DFT results

formula & symmetry & system & functional & remark & result \\
\hline
an isolated pair of neutral Ni and Rh atoms & - & lowest electronic state found, classical scattering by the repulsive part of the potential, by centre-of-mass energy & scalar-relativistic LDA & not checked against measurements & momentum-transfer cross section at 100 eV 3.78 Å²; momentum-transfer cross section at 300 eV 2.44 Å²; momentum-transfer cross section at 1000 eV 1.38 Å²; momentum-transfer cross section at 3000 eV 0.758 Å² \\
Al-terminated CsCl-type RuAl(100) under a thin melt-quenched TiN layer & - & 44 atoms/nm² layer, averaged over 2 samples, 142 Å² surface cell & LAK + Boltzmann transport & the same calculation in r2SCAN missed its lab check on pure metals; a learned potential made the layer; so thin a layer can crystallize, which makes the result depend on the cell; a wider cell would probably scatter more & complement of the specularity parameter, 1 - p (0 for specular scattering) 0.318; (ρ$_{film}$ − ρ$_{0}$)·t/2 for a thick film with two identical surfaces 2.61 μΩ cm nm \\
the reaction SiFI3* → SiI3* + F* on Si-terminated CoSi2(111) & - & - & RPBE//rev-vdW-DF2 & a lower path, on which other bonds change too, may exist; only an estimate, as no saddle converged; further bonds break past the saddle & TS energy vs. gas-phase reactant 1.69 eV \\
AlN(0001) fully covered by NH$_{2}$ and NH$_{3}$ in a 3:1 ratio, one per top Al site & - & reaction N-H* + Hf(OiPr)4 → N-Hf(OiPr)3* + iPrOH (Hf(OiPr)4 = tetraisopropoxohafnium), lateral cell area: 1.00 nm² & r²SCAN+rVV10 & crowded by its periodic images; the polar slab has an unscreened field & transition-state Bader charge of the reacting H atom 0.62 e; transition-state Bader charge of the reacting Hf atom 2.67 e; transition-state Bader charge of the reacting O atom -1.24 e \\
tetragonal Ta$_{3}$B$_{2}$ & P4/mbm, no. 127 & single-crystalline, (111) top surface, I ∥ [10$\bar{1}$], specularity parameter p = 0 at all surfaces & r²SCAN + a Boltzmann size-effect model & not checked against measurements; its bulk resistivity comes from a calculation that missed its lab check & line resistivity at 295 K (5 nm CD, aspect ratio 1) 44.0 micro-ohm cm; line resistivity at 295 K (10 nm CD, aspect ratio 1) 27.1 micro-ohm cm; line resistivity at 295 K (20 nm CD, aspect ratio 1) 18.4 micro-ohm cm \\
Σ5 (430)/(100)[001] asymmetric tilt grain boundary in diamond-cubic C & - & - & PBEsol & not checked against measurements & grain-boundary energy, γ$_{GB}$ 2.835 J/m² \\
Al on Ga's site with added F near the interface of amorphous Al2O3 on amorphous InGaZnO4 & - & 6.3 Å into the amorphous InGaZnO4 from interface 1 & HISS & one site in one model; not checked against measurements & passivation reaction energy referenced to F$_{2}$ molecules, with the Fermi level at mid-gap of amorphous InGaZnO$_{4}$ (negative = exothermic) -1.34 eV; passivation energy relative to HF less 1/2 H$_{2}$, E$_{F}$ at midgap of amorphous InGaZnO$_{4}$ (negative if exothermic) 1.71 eV \\
reaction W(N(CH3)2)2* → W(CH3NCH2)(N(CH3)2)* + H* on W(110) & - & - & rev-vdW-DF2 & this method puts whole depositions too far uphill & reaction energy E$_{rxn}$, non-interacting separate adsorbates -0.71 eV \\
CH$_{3}$C(CH)C(CH$_{3}$)CHO* → CH$_{3}$C(C)C(CH$_{3}$)CHO* + H* on Ru(10$\bar{1}$5) & - & - & harmonic transition-state theory on rev-vdW-DF2 & this method missed its lab check on barriers & log10 of the forward rate constant in s⁻¹ at 200 °C 13.0; log10 of the forward rate constant in s⁻¹ at 300 °C 13.1; log10 of the forward rate constant in s⁻¹ at 400 °C 13.1; log10 of the backward rate constant in site⁻¹ s⁻¹ at 300 °C and unit coverages 5.5 \\
Gd-doped wurtzite Al$_{0.75}$Sc$_{0.25}$N with Gd on 4.17% of cation sites & - & fully relaxed, single Al$_{34}$Sc$_{12}$Gd$_{2}$N$_{48}$ SQS, single domain & PBEsol & the same calculation in r2SCAN+rVV10 missed its lab check & d33 18.7 pm/V; d31 -7.1 pm/V; d15 -3.4 pm/V; piezoelectric strain coefficient d33,f of a laterally clamped film, along c 10.57 pm/V \\
cubic Ir & Fm$\bar{3}$m, no. 225 & substrate-free layer, 1.16 nm thick, parallel to the (100) plane, 6 layers of atoms, upper face decorated with ordered hydrogen adatoms (6.7 nm⁻²), J ∥ [001], T = 300 K & PBEsol on rescaled r²SCAN geometries & not checked against measurements & ballistic conductance per unit width at E − E$_{F}$ = -0.2 eV 22.3 G₀/nm; ballistic conductance per unit width at E − E$_{F}$ = -0.1 eV 21.1 G₀/nm; ballistic conductance per unit width at E − E$_{F}$ = +0.1 eV 20.9 G₀/nm; ballistic conductance per unit width at E − E$_{F}$ = +0.2 eV 21.7 G₀/nm \\
SiMe3Cl adsorbed on hydroxylated wurtzite ZnO(10-10), with 3.0 terminal OH, 3.0 bridging OH and 3.0 H2O per nm² & - & coverage 0.75 per nm², reacted: split into SiC3H10O (with OH from the surface, unbound) and Cl (on Zn), 1 Si-Cl bond opened & RPBE-D3//r²SCAN+rVV10 & not checked against measurements; other products may be lower & energy change on reactive adsorption of the gas-phase molecule (negative if exothermic) -1.15 eV \\
amorphous Si3N4 with 4.3 NH2 and 4.3 NH per nm² & - & MoO2Cl2 adsorbed on a full inhibitor layer of acetic acid (bound by AcOH + NH2* → C2H3O2* + NH3; 4.3 per nm²), less one molecule per cell,, 1.16 nm² cell & r²SCAN+rVV10 & one patch of a glass that a learned potential made; the slab has a lower form & nearest-neighbor distance from the molecule's O to surface H 2.13 Å; shortest distance from the molecule's Mo to an inhibitor's O 2.31 Å; nearest-neighbor distance from the molecule's Mo to surface N 2.26 Å; precursor Mo height above the top non-hydrogen atom of the undisturbed layer -0.8 Å; adsorbate net charge from Bader analysis -0.24 e \\
bare Si0.5Ge0.5(100), with buckled dimers (p(2×2)) & - & removal of one surface atom as Si(g), lateral cell area of 1.23 nm² & r²SCAN+rVV10 & not checked against measurements; an upper bound; one random arrangement of the alloy & ΔE$_{rem}$ (minimum over sites found, any ligands supplied by the surface) 5.72 eV \\
Pd2Al3 & P-3m1 & stoichiometric crystal & RPBE + transition-state theory with r²SCAN vibrations & the same calculation in r2SCAN missed its lab check on diffusion in compounds; a lower path may exist & E$_{a}$ of Pd net-transport diffusivity (not tracer) at 300 °C, ∥ c 3.02 eV; lg D of Pd parallel to c at 100 °C, mass-transport diffusivity rather than tracer diffusivity, D in cm² s⁻¹ -40.6; lg D of Pd parallel to c at 300 °C, mass-transport diffusivity rather than tracer diffusivity, D in cm² s⁻¹ -26.4; lg D of Pd parallel to c at 400 °C, mass-transport diffusivity rather than tracer diffusivity, D in cm² s⁻¹ -22.4 \\
aqueous conversion of [Ce(C2O4)(H2O)6]⁺ (dodecahedral, doublet, ligand bound by 2 carboxyl O) to [Ce(C2O4)(H2O)7]⁺ (capped square antiprismatic, doublet, ligand bound by 2 carboxyl O) & - & balanced by liquid water; ligand, in any protonation state: oxalate & ωB97M-V/SMD//B3LYP-D4 with no outer waters & not checked against measurements & ΔG⦵ at 25 °C 0.6 kJ/mol \\